Q: What does DFT-PBEsol give for C at the (20-21)[1-210] symmetric tilt grain boundary in hcp Ru (1.39 solute atoms per nm²) (remark: the same calculation in r2SCAN missed its lab check)?
A: The strongest-binding-site segregation energy, relative to the most stable site in bulk Ru (negative if bound) is -1.34 eV.